Computed values

Ce3Sn (Pm-3m), cell parameters taken from La3Sn | WC | calculated electronic band gap 0.00 eV [measured: unstrained Ce3Sn (Cu3Au type, Pm-3m): band gap = 0 eV (a metal, no gap)]
HfZr2S6, two-dimensional (2D) nanosheet, uniaxially strained in-plane by +3%, normal to a shortest lattice vector | PBEsol | calculated electronic band gap 1.05 eV
La2O3 (P6/mmm), started as P321 | AM05 | calculated electronic band gap 1.61 eV [measured: La2O3 (P-3m1): band gap = 6.0 eV]
TiH2 (P4_2/mnm) | PBEsol | calculated electronic band gap 0.00 eV [measured: TiH2 (phase not stated): band gap = 0 eV (a metal, no gap)]
ZrSiC2 (P3m1) | GW (G0W0 from PBE) | calculated electronic band gap 1.52 eV
Ag4Bi (Ccce), at 0.5 GPa | r2SCAN | calculated electronic band gap 0.00 eV
ordered Ba0.5Ca0.5TiO3 (Pm), pressure: 12 GPa | PBE+U | calculated electronic band gap 2.38 eV
ordered In0.25Al0.75As0.25P0.75 (Cm) | r2SCAN | calculated electronic band gap 1.82 eV
KCaCO3F (P-6m2), -3.6% (0001) biaxial strain | GW (G0W0 from PBE) | calculated electronic band gap 6.97 eV
SnWO5 (Cc), uniaxial strain ε = -3% along [010] | HSE06@PBE | calculated electronic band gap 3.41 eV
BaAl2TiO6 (R32) | RPBE | calculated electronic band gap 1.60 eV
Tl3AsSe3 (R3m) | GW (G0W0 from PBE) | calculated electronic band gap 1.24 eV [measured: band gap = 1.3 eV]
BaMgS2 (R-3m) | GW (G0W0 from PBE) | calculated electronic band gap 3.18 eV
GaYN2 (R3m) | PBE0@PBE | calculated electronic band gap 2.83 eV
ordered In0.5Ga0.5As0.5Sb0.5 (P3m1) | HSEsol | calculated electronic band gap 0.00 eV
Zr3NbC4 (Pm-3m) | PBEsol | calculated electronic band gap 0.00 eV